Simulation summary

With hybrid DFT (HSE06), we obtain for Hf2SnN4 in #63 a ΔE_f of -1.0 eV/atom.
Calculations on Pt5Pd in P4/mmm with MACE-MPA-0 (machine-learned potential) yield a ΔE_f of 0.0 eV/atom.
With WC, we obtain for RbCo3O6 in C2/m (remark: doubtful: it includes the strain energy of another functional's geometry) a ΔE_f of -1.3 eV/atom.
With hybrid DFT (HSE06), we obtain for ordered La4AlSbSe0.5S1.5 in #12 a ΔE_f of -1.5 eV/atom.
With SevenNet-0 (machine-learned potential), we obtain for ordered InP0.25As0.75 in #8 a ΔE_f of -0.2 eV/atom.
Calculations on Ba3SrPt3 in #148 with r²SCAN+SOC yield a ΔE_f of -0.7 eV/atom.
With DFT-PBEsol, we obtain for Ca2PdPtO6 in #149 a ΔE_f of -1.6 eV/atom.
With hybrid DFT (HSE06), we obtain for TaW in P-1 (remark: doubtful: it includes the strain energy of another functional's geometry) a ΔE_f of -0.1 eV/atom.
Calculations on Ru2CoNi2Al3 in #160 with BLYP (remark: doubtful: it includes the strain energy of another functional's geometry) yield a ΔE_f of -0.4 eV/atom.
Calculations on ordered Hf0.5Ti1.5Ni2GaBi in #5 with hybrid DFT (HSE06) yield a ΔE_f of -0.5 eV/atom.
With SevenNet-0 (machine-learned potential), we obtain for tantalum dioxide (TaO2) in #88 a ΔE_f of -2.6 eV/atom.
Calculations on LaRuIrB2 in #119 with SG4 yield a ΔE_f of -0.6 eV/atom.
Calculations on CrSb3SeS7 in #160 with rev-vdW-DF2 yield a ΔE_f of -0.4 eV/atom.
Calculations on Ta3NbCr3 in #187 with hybrid DFT (HSE06) yield a ΔE_f of 0.4 eV/atom.
With DFT-PBEsol, we obtain for ordered Hg0.2Zn0.8S0.2Te0.8 in #44 a ΔE_f of -0.4 eV/atom.
With DFT (LDA), we obtain for Fr2ThI6 in #164 (remark: doubtful: it includes the strain energy of another functional's geometry) a ΔE_f of -1.7 eV/atom.